Computed values

Crystal; Symmetry; Functional; Density of states N(E) averaged over approximately E_F ± 0.4 eV [states/eV per atom]
monoclinic TiMo3S4Se4; Pm; vdW-DF-cx; 0.295